According to PBE0-D3(BJ), the gas-phase reaction Ge(NEt2)4 → Ge(NHEt)(NEt2)3 + C2H4 (remark: not checked against measurements) has an activation enthalpy at 298 K (one step) of 263.5 kJ/mol and an activation entropy at 298 K and 1 bar (one step) of -4 J/(mol K). According to ωB97M-V//PBE0-D3(BJ), the gas-phase reaction Ti(iPr)Cl3 → TiHCl3 + propene (remark: not checked against measurements; the saddle lies below the separated products) has an activation enthalpy at 298 K (one step) of 133.9 kJ/mol, a Gibbs energy of activation at 298 K and 1 bar (one step) of 137 kJ/mol, a Gibbs energy of activation at 500 K and 1 bar (one step) of 139 kJ/mol and a Gibbs energy of activation at 700 K and 1 bar (one step) of 141 kJ/mol. According to r2SCAN-D4//PBE0-D3(BJ), the gas-phase reaction NiCp2 + H2O → NiCp(OH) + CpH (remark: not checked against measurements; the saddle lies below the separated products; the barrier from the reactants' complex may be much higher) has an activation enthalpy at 298 K (one step, from separated reactants) of 90.2 kJ/mol. At the PBE0-D3(BJ) level, the gas-phase reaction Hf(N(CH3)2)4 → HfH(N(CH3)2)3 + CH3NCH2 (remark: the same calculation in ωB97M-V missed its lab check on main-group barriers; the saddle lies below the separated products) shows an activation enthalpy at 298 K (one step) of 180.2 kJ/mol and an activation entropy at 298 K and 1 bar (one step) of -21 J/(mol K). At the r2SCAN-D4//ωB97X-D3(BJ) level, the gas-phase oxidative addition Rh(C2H4)Cp + NH3 → RhH(C2H4)(NH2)Cp (remark: the same calculation in ωB97M-V missed its lab check on activation energies) shows an activation enthalpy at 298 K (from separated reactants, singlet path) of 1.0 kJ/mol. At the ωB97M(2)//PBE0-D3(BJ) level, the gas-phase reaction WHF4 → WF3 + HF (remark: not checked against measurements; the saddle lies below the separated products; the products need a change of spin) shows an activation enthalpy at 298 K (one step) of 193.5 kJ/mol. According to PBE0-D3(BJ)//ωB97M-V, the gas-phase reaction SeH(OMe) → SeH2 + HCHO (remark: not checked against measurements) has an activation enthalpy at 298 K (one step) of 244.7 kJ/mol. At the r2SCAN-D4//PBE0-D3(BJ) level, the gas-phase reaction SiF(CH3)3 → Si(CH2)(CH3)2 + HF (remark: the same calculation in ωB97M-V missed its lab check on main-group barriers; the saddle lies below the separated products) shows an activation enthalpy at 298 K (one step) of 331.2 kJ/mol.